DFT results

formula, symmetry, case, theory, calculated E_g [eV]
V2Mo2O11, R-3m, -1% uniaxial strain along [0001], PBE+D3(BJ), 0.74